According to r²SCAN+rVV10 with HSE06 band edges, Sb on Al's site in GaAl2Sb3 (space group Cc) (site 4a at 0.0 0.42 1.0) has a transition level above valence band (+2/+1) of 0.47 eV, a transition level below conduction band (+2/+1) of 1.11 eV, a transition level above valence band (+1/0) of 0.83 eV, a transition level below conduction band (+1/0) of 0.75 eV, a transition level above valence band (0/-1) of 1.43 eV and a transition level below conduction band (0/-1) of 0.16 eV. According to r²SCAN, the (001) tetragonal GdFe2Si2 surface (space group I4/mmm) (top layer Si, then 2 Fe) has a work function of 4.45 eV. At the HSE level, the (210) surface of Ca3BN3 (space group P4/mmm) (ending in half a plane of Ca2N over CaBN2, from the bulk band edges) shows an ionization energy of 2.51 eV. According to HSE, the (10-11) surface of Ti2FeNiSb2 (space group R3m) (ending in Sb over Ti and Ni, from the bulk band edges) has an ionization energy of 5.21 eV. At the r²SCAN level, the (001) orthorhombic LaPdCd2 surface (space group Cmcm) (top layer Cd, then LaPd) shows a surface energy of 1.04 J/m2. At the r²SCAN level, the (001) surface of Cs2U2O7 (space group C2/m) (ending in Cs over O, from the bulk band edges) shows an electron affinity of 2.18 eV. At the r²SCAN with HSE06 band edges level, the oxygen self-interstitial (O_i) in monoclinic K2Ca6Si4O15 (space group P2/c) shows a unpaired electrons (charge +2) of 0.00, a unpaired electrons (charge +1) of 1, a unpaired electrons (charge 0) of 0.00 and a unpaired electrons (charge -2) of 0.00. At the HSE level, the (001) surface of Ca3Fe4V6O24 (space group P-1) (ending in FeO2 over V, from the bulk band edges) shows an electron affinity of 4.60 eV. At the r²SCAN with HSE06 band edges level, interstitial S in chalcopyrite CuAlS2 (space group I-42d) (in the growth that favours it most) (remark: further charges may be stable) shows a formation energy with Fermi level in mid gap of 2.58 eV. At the r²SCAN level, the (001) low-temperature monoclinic BaBiO3 surface (space group P21/c) (top layer O, then 2 Ba and, on the other side, top layer 2 O, then 2 Bi) shows a mean surface energy of 0.78 J/m² and a mean tensile surface stress averaged over directions of 1.1 N/m. At the r²SCAN+rVV10 with HSE06 band edges level, F on Se's site in Bi3InSn2Se8 (space group C2/m) (site 4i at 0.12 0 0.46, in the growth that favours it most) shows a formation energy with Fermi level in mid gap of 0.42 eV. According to r²SCAN, the (101) tetragonal ZrGa surface (space group I41/amd) (top layer Ga, then Zr and Ga) has an outer atoms move out from slab middle (Ga) of -0.26 Å. According to r²SCAN with HSE06 band edges, a thulium-for-indium substitution (TmIn) in monoclinic Li4InAsO6 (space group C2) (in the growth that favours it most) (remark: further charges may be stable) has a formation energy with Fermi level in mid gap of 0.45 eV. According to DD-RSH-CAM, interstitial W in cubic Sc2O3 (space group Ia-3) (remark: further charges may be stable) has a transition level above valence band (+3/+2) of 3.89 eV, a transition level below conduction band (+3/+2) of 3.40 eV, a transition level above valence band (+2/+1) of 4.14 eV, a transition level below conduction band (+2/+1) of 3.15 eV, a transition level above valence band (+1/0) of 5.32 eV and a transition level below conduction band (+1/0) of 1.96 eV. According to r²SCAN with HSE06 band edges, Hg vacancy in Hg2(AsO4)F (space group C2/c) (site 8f at 0.15 0.39 0.84) has a transition level above valence band (-1/-2) of 1.13 eV and a transition level below conduction band (-1/-2) of 1.07 eV. At the r²SCAN+rVV10 level, triclinic C16H12MnN2O4 (space group P-1) shows an energy of formation of -0.26 eV/atom. According to r²SCAN with HSE06 band edges, a cadmium-on-zinc antisite (CdZn) in tetragonal CdZn4Se5 (space group I-4m2) (site 4e at 0 0 0.39, in the growth that favours it most) has a formation energy with Fermi level in mid gap of 0.09 eV. According to r²SCAN+rVV10, monoclinic Cs3Al2Sb3 (space group P21/m) has an energy of formation of -0.57 eV/atom. At the DD-RSH-CAM level, a selenium-site vacancy (VSe) in orthorhombic CuBSe2 (space group Pna21) (site 4a at 0.11 0.14 0.61) (remark: further charges may be stable) shows a transition level above valence band (-1/-2) of 1.43 eV and a transition level below conduction band (-1/-2) of 1.44 eV. According to r²SCAN, the (001) monoclinic Ag2TeO4 surface (space group C2/c) (top layer half a plane of Ag, then O, from the bulk band edges) has an ionization energy of 5.89 eV. At the r²SCAN level, the (010) surface of VCr2C2 (space group Cmcm) (ending in half a plane of C over half a plane of C and 2 Cr) shows a moment within spheres of topmost atoms (Cr) of 2.04 μB. According to r²SCAN, the (10-10) dhcp La surface (space group P63/mmc) (top layer La, then 2 La) has a tensile surface stress averaged over directions of 0.6 N/m. At the r²SCAN+rVV10 level, the (010) orthorhombic Ag2HgSnSe2S2 surface (space group Fmm2) (top layer half a plane of Ag2Se2, then HgSnS2) shows an outer atoms move out from slab middle (Se) of 0.25 Å and an outer atoms move out from slab middle (Ag) of -0.98 Å. At the HSE level, the (10-10) 2H-GaSb surface (top layer GaSb, then GaSb, from the bulk band edges) shows an ionization energy of 4.67 eV. In the lab, GaSb (F-43m) shows an ionisation energy of 4.8 eV (photoemission threshold).